Calculated properties

compound  space group  method  clamped-ion permittivity ε∞ computed with the r2SCAN functional  experimental value
orthorhombic MgF₂  #61  DFT (r2SCAN)  2.02  MgF2 (rutile, P42/mnm): electronic permittivity = 1.91
orthorhombic CaPt₃O₆  #65  DFT (r2SCAN)  10.99  -
orthorhombic Ag₂MgIn₂S₅  #20  DFT (r2SCAN)  5.77  -
orthorhombic Cs₂SiP₂  #72  DFT (r2SCAN)  5.10  -
trigonal ordered Cd₀.₂₅Zn₀.₇₅O  #156  DFT (r2SCAN)  5.27  -
half-Heusler LiMgSb  -  DFT (r2SCAN)  7.85  -
tetragonal SiS₂  -  DFT (r2SCAN)  4.78  -
orthorhombic GeAs₂  #55  DFT (r2SCAN)  12.07  -
Bi3ScO6  R-3  DFT (r2SCAN)  5.27  -
cubic HeLu₂Hf₂O₇  #227  DFT (r2SCAN)  4.22  -
tetragonal LiNdS₂  #141  DFT (r2SCAN)  5.66  -
ζ-Nb₂O₅  -  DFT (r2SCAN)  5.64  -
CuPt-ordered Ga₀.₅Al₀.₅As  -  DFT (r2SCAN)  9.71  -
Y3BiS6  P21  DFT (r2SCAN)  7.41  -
wurtz-stannite AgCd₂GaS₄  -  DFT (r2SCAN)  5.70  -
orthorhombic KLaSi(CN₂)₄  #18  DFT (r2SCAN)  3.08  -
tetragonal CO₂  #136  DFT (r2SCAN)  1.93  -
orthorhombic ordered Sr₀.₂₅Ca₀.₇₅O  #65  DFT (r2SCAN)  3.53  -
Ca2YSbO6  R-3  DFT (r2SCAN)  3.65  -
Rb2HfW3O12  R-3m  DFT (r2SCAN)  4.68  -
trigonal Ge₃Te₂Se  #164  DFT (r2SCAN)  76.93  -
tetragonal CaSiP₂  #92  DFT (r2SCAN)  8.59  -
LaCO  C2/m  DFT (r2SCAN)  4.34  -
cubic Cs₂Sn₂O₃  #199  DFT (r2SCAN)  4.16  -
orthorhombic La₃SbS₆  #36  DFT (r2SCAN)  6.99  -
tetragonal Zn₂AuAlS₄  #121  DFT (r2SCAN)  6.08  -
Ag2WO4  P-1  DFT (r2SCAN)  5.09  -
rhombohedral YAg₃Te₃  #148  DFT (r2SCAN)  10.12  -
cubic Ag₃TaSe₄  #215  DFT (r2SCAN)  4.97  -
triclinic CsSnS₃  #2  DFT (r2SCAN)  4.35  -
monoclinic Mg₂Sn₂AsP₃  #5  DFT (r2SCAN)  8.45  -
tetragonal CuMg₂GaS₄  #82  DFT (r2SCAN)  5.11  -